Simulation summary

In2GaAl2As5(100) surface in C2, no. 5, film thickness 4.6 Å
functional: r²SCAN
calculated E_gap: 0.00 eV